DFT results

Q: What does PBEsol give for the Fe-Pt-Ni compound FePt<sub>2</sub>Ni (P4/mmm) (-1.5% [001] uniaxial strain)?
A: The electronic density of states near the Fermi level (within about 0.2 eV) is 0.880 states/eV per atom, the mean magnitude of the group velocity on the Fermi surface is 3.261 10⁵ m/s, the spin polarisation in the vicinity of the Fermi level is -55.11 %, the maximum atom-resolved spin moment is 3.162 μ_B, the energy relative to the unstrained structure is 1.798 meV/atom and the uniaxial stress (+ tensile, − compressive) is -2.833 GPa.

Q: What does r2SCAN+rVV10 give for ZrN (P-62m) (+2.4% biaxial strain in the (0001) plane)?
A: The electronic density of states near the Fermi level (within about 0.2 eV) is 0.657 states/eV per atom.

Task: estimate the HISS+SOC result for the Ti-Rh compound TiRh<sub>3</sub> (Pm-3m).
Answer: electronic density of states near the Fermi level (within about 0.2 eV) 0.541 states/eV per atom and mean magnitude of the group velocity on the Fermi surface 5.881 10⁵ m/s

Q: What does LDA give for hcp Ir (P6<sub>3</sub>/mmc) (+3.6% isotropic strain within the (11-20) plane)?
A: The electronic density of states near the Fermi level (within about 0.2 eV) is 1.284 states/eV per atom and the mean magnitude of the group velocity on the Fermi surface is 5.049 10⁵ m/s.